Calculated properties

[rVV10] C9H8BrNS (P-1): lowest zone-center optical phonon frequency (negative if imaginary) = 26.11 1/cm
[PET-OMat-S (machine-learned potential)] Hf₂MnAu₉ (P4/mmm): Voigt–Reuss–Hill shear modulus = 14.37 GPa, Hill Young's modulus EH = 41.57 GPa, elastic stiffness constant C11 = 148.5 GPa, elastic stiffness constant C12 = 121.1 GPa, elastic stiffness constant C13 = 120.4 GPa, elastic stiffness constant C33 = 153.6 GPa
[DFT (PBEsol)] L21 MnCo₂Al (remark: doubtful: the average over energy may be far from the value at the Fermi level itself, and can even change the other way): density of states within about 0.4 eV of the Fermi energy = 0.731 states/eV per atom
[DD-PBE0] Y₄Ag₄Se₃STe₄ (Pm): theoretical direct band gap = 2.272 eV
[DFT (r2SCAN)] HgZnSeTe (P-4m2): volume per atom = 29 A^3/atom
[hybrid DFT (HSE06)] ordered GeSe₀.₅Te₀.₅, 2D form, isotropic in-plane strain of -0.75%: theoretical bandgap energy = 1.2 eV
[DFT (PBEsol)] FeCo3Ge (Cmcm), at 6 GPa: density of states within about 0.2 eV of the Fermi energy = 0.695 states/eV per atom, spin polarisation near the Fermi level = -32.37 %, maximum local spin moment = 2.654 μ_B
[HSEsol] InGaO3 (P61), -3% uniaxial strain along [0001]: theoretical direct band gap = 3.561 eV [measured: unstrained InGaO3 (β-Ga2O3 type, C2/m): band gap 3.3 eV (approximate)]
[LAK] ordered Ge₁.₅Si₀.₅C (Imm2): density of states within about 0.2 eV of the Fermi energy = 0.208 states/eV per atom
[LAK] Cs2KRbMg2Cd2Sb4 (Fmm2), +2.4% uniaxial strain along [100]: directionally averaged hole effective mass (harmonic mean) = 0.408 m_0
[DFT (r2SCAN)] Ba₄Hf₃TiO₁₂ (Amm2) (remark: doubtful): directionally averaged hole effective mass (harmonic mean) = 1.306 m_0
[DFT (r2SCAN)] YCu2Sn2 (P4/nmm), +2% biaxial strain in the (001) plane: mean in-plane stress (negative in compression) = 2.269 GPa
[MS0] CuPN₂ (I4̄2d), (001) biaxial strain, ε = +2.4%: E_onset (α = 10 μm⁻¹) = 3.379 eV, optical reflectance for 589 nm light = 19.44 %, n(589 nm) = 2.577, imaginary part of the refractive index at 589 nm = 0.000, n(193 nm) = 2.176, imaginary part of the refractive index at 193 nm = 0.835
[DFT (r2SCAN)] Lu3PtAu2 (P4/mmm): formation energy per atom = -1.1 eV per atom
[DFT (r2SCAN)] Pt₂NiRu₃ (R3m): volume per atom = 16 A^3/atom
[rVV10] C₆H₆N₄O₂ (P1̄), (001) biaxial strain, ε = -1.5%: theoretical bandgap energy = 2.3 eV